Compound & Symmetry & Method & Remark & Net magnetic moment [μB per atom] \\
\hline
PuPt$_{2}$Si$_{2}$ & P4/nmm & DFT (LDA) & not the ground state & 1.03 \\